- Mg2CdHg3O6 (R3): MACE-MPA-0 (machine-learned potential) volume 15.9 Å³/atom